[r²SCAN+D4] CrVO4-type AlO4P, V_Al (q = 0), supercell size: 48 atoms: total magnetization of the cell = 2.947 μ_B, largest atomic spin magnetic moment = 0.559 μ_B
[DFT (r2SCAN)] Br2Cl4Rb2Ru (I4/mmm), (100) surface, 3.6 Å thin film: average nearest-neighbor distance ⟨dNN⟩ = 2.595 Å, slab thickness d between the centres of the outermost atoms = 3.316 Å, minimum distance between any two atoms = 2.343 Å
[DFT (PBEsol)] Al4ScY5 (P4/mmm), V_Sc (q = 0), supercell size: 40 atoms: density of states N(E) averaged over approximately EF ± 0.4 eV = 0.743 states/eV per atom
[MACE-MPA-0 (machine-learned potential)] Pd5Te (Cmmm), (010) surface, 11.5 Å film: specific surface energy = 1.57 J/m^2
[r²SCAN+rVV10] Ga2NiZr6 (P-62m), Ga_i (q = 0), supercell size: 27 atoms: density of states N(E) averaged over approximately EF ± 0.4 eV = 0.881 states/eV per atom
[DFT (r2SCAN)] BaPb4S5 (Immm): volume per atom = 27.9 Å3/atom
[DFT-LDA] HfPt2S8Sn (Cm), Bi_Sn, substitution level 1/4: calculated widest band gap in the vicinity of the Fermi level = 0.462 eV, calculated E_LUMO − E_HOMO = 0.053 eV
[SevenNet-l3i5 (machine-learned potential)] BaGe2NiRu (I-4m2) (remark: doubtful: it relaxed to a cell whose proportions differ from the given one's by over 8%): C44 = 25.34 GPa, νH = 0.321, longitudinal wave speed cL in a polycrystal = 3.465 km/s, speed of sound (shear waves, polycrystal) = 1.780 km/s, Debye temperature (elastic) = 215.2 K
[HISS] AsGa2In2P3 (Cm), (010) surface, 4.0 Å thin film: calculated band-gap energy = 2.82 eV
[DFT-LDA] Ba2Ga4MgZn3 (P-4m2), V_Ga (q = 0) (site 1 of 3), pure-element reservoirs, 30-atom supercell (remark: doubtful: it includes the strain energy of another functional's geometry): E_form = 1.38 eV
[r²SCAN+rVV10] La2MoO6 (P2_1/c), Nb_Mo, substitution level 1/4: total magnetization of the cell = 1 μ_B, largest atomic spin magnetic moment = 0.256 μ_B
[DFT (r2SCAN)] hexagonal O3W (P6_3/mcm), Cl_O (next to 1 W), substitution level 1/18 (remark: doubtful): substitution energy E_sub = 1.96 eV
[DFT (PBEsol)] Al2AsCuSe2 (I-4m2): Debye temperature (elastic) = 318.3 K
[rev-vdW-DF2] HfIn2, (001) thin film, thickness ≈ 13 Å, Zn substituted for the outermost In: vacuum work function = 4.14 eV
[DFT (r2SCAN)] Hf6MnSn2 (P-62m), V_Hf (q = 0) (13-fold site), pure-element reservoirs, 27-atom supercell: E_form = 2.28 eV
[DFT (PBEsol)] BiCa3Na3Sb2 (P-62m): volume per atom = 28.7 Å3/atom
[SevenNet-l3i5 (machine-learned potential)] AgNi2Pd6Sn3 (C2/m): enthalpy of formation = -0.37 eV/atom
[rVV10] Cu2MoSe4 (I-42m), sheet, 2 layers: ionization potential = 5.33 eV
[r²SCAN+rVV10] Cl4Cs2F2Mn (I4/mmm): magnetization M = 0.33 μB per atom
[hybrid DFT (HSE06)] NiSn (P6/mmm), (10-11) surface, 11.4 Å thin film: density of states N(E) averaged over approximately EF ± 0.2 eV = 0.398 states/eV per atom
[DFT (r2SCAN)] IrNb (P4/mmm), Li_Ir, substitution level 1/16: density of states N(E) averaged over approximately EF ± 0.4 eV = 0.733 states/eV per atom
[DFT (r2SCAN)] FeAgCuO4 (Imma), neutral Ag vacancy, 28-atom cell: density of states N(E) averaged over approximately EF ± 0.4 eV = 0.279 states/eV per atom, spin polarization near the Fermi level = -49.71 %, total magnetization of the cell = 9 μ_B, largest atomic spin magnetic moment = 2.263 μ_B
[DFT (r2SCAN)] LaOSn, (100) thin film, ~10 Å thick, indexed on the ordered crystal's axes, outermost La replaced by Gd (remark: doubtful): vacuum work function = 3.25 eV
[DFT (r2SCAN)] ThIn2PbTe4 (P2/m), Cd substituting for In (site 1 of 2), 1 in 8: a = 7.949 Å, lattice constant b = 4.558 Å, length of lattice vector c = 8.316 Å, ⟨d⟩ from the doped site to its 6 NNs = 3.410 Å, atomic volume change ΔΩ/Ω0 = -1.333 %